DFT results

G0W0 from HSE06 with spin-orbit coupling run on CdAlBiSe (P3m1) finished: inversion energy by G0W0 (negative if inverted) = 0.01 eV, lasting inversion energy by G0W0 = 0.01 eV
G0W0 from HSE06 with spin-orbit coupling run on In4SbAs3 (P-43m) finished: inversion energy by G0W0 (negative if inverted) = 0.07 eV, margin of the class by G0W0 = 0.07 eV, lasting inversion energy by G0W0 = 0.07 eV
G0W0 from HSE06 with spin-orbit coupling run on Sb2Se2S (R-3m) finished: inversion energy by G0W0 (negative if inverted) = 0.37 eV, margin of the class by G0W0 = 0.37 eV, lasting inversion energy by G0W0 = 0.37 eV
G0W0 from HSE06 with spin-orbit coupling run on AgHg2GaTe4 (I-42m) finished: inversion energy by G0W0 (negative if inverted) = 0.49 eV, margin of the class by G0W0 = 0.49 eV
G0W0 from HSE06 with spin-orbit coupling run on PbS (P6_3/mmc) finished: inversion energy by G0W0 (negative if inverted) = 0.14 eV, margin of the class by G0W0 = 0.14 eV, lasting inversion energy by G0W0 = 0.14 eV
G0W0 from HSE06 with spin-orbit coupling run on AgPSe (Pnma) finished: inversion energy by G0W0 (negative if inverted) = 0.28 eV, margin of the class by G0W0 = 0.28 eV
G0W0 from HSE06 with spin-orbit coupling run on LiLuPtSn (F-43m) finished: inversion energy by G0W0 (negative if inverted) = 2.17 eV, margin of the class by G0W0 = 2.17 eV
G0W0 from HSE06 with spin-orbit coupling run on Hg2SnSiAs4 (I-4) finished: inversion energy by G0W0 (negative if inverted) = -0.17 eV, margin of the class by G0W0 = 0.12 eV, lasting inversion energy by G0W0 = 0.00 eV
G0W0 from HSE06 with spin-orbit coupling run on Bi3O2Se3 (I4/mmm) finished: inversion energy by G0W0 (negative if inverted) = 0.74 eV, margin of the class by G0W0 = 0.74 eV, lasting inversion energy by G0W0 = 0.74 eV
G0W0 from HSE06 with spin-orbit coupling run on Sr2ZnGe (P21/m) finished: inversion energy by G0W0 (negative if inverted) = 0.85 eV, margin of the class by G0W0 = 0.85 eV
G0W0 from HSE06 with spin-orbit coupling run on BiGeTe3 (P-31c) finished: inversion energy by G0W0 (negative if inverted) = 0.30 eV, margin of the class by G0W0 = 0.30 eV
G0W0 from HSE06 with spin-orbit coupling run on NaSrCd2GeBi (P3m1) finished: inversion energy by G0W0 (negative if inverted) = -0.32 eV, margin of the class by G0W0 = 0.32 eV, lasting inversion energy by G0W0 = 0.00 eV
G0W0 from HSE06 with spin-orbit coupling run on cubic antiperovskite Ba3SnO finished: inversion energy by G0W0 (negative if inverted) = -0.45 eV, margin of the class by G0W0 = 0.45 eV, lasting inversion energy by G0W0 = 0.00 eV
G0W0 from HSE06 with spin-orbit coupling run on Mg6Pb2Si (Immm) finished: inversion energy by G0W0 (negative if inverted) = 0.54 eV, margin of the class by G0W0 = 0.54 eV, lasting inversion energy by G0W0 = 0.54 eV
G0W0 from HSE06 with spin-orbit coupling run on HfB12 (Fm-3m) finished: inversion energy by G0W0 (negative if inverted) = -0.53 eV, margin of the class by G0W0 = 0.53 eV, lasting inversion energy by G0W0 = -0.53 eV
G0W0 from HSE06 with spin-orbit coupling run on CdZnGe2As4 (I-4) finished: inversion energy by G0W0 (negative if inverted) = 0.76 eV, margin of the class by G0W0 = 0.76 eV, lasting inversion energy by G0W0 = 0.76 eV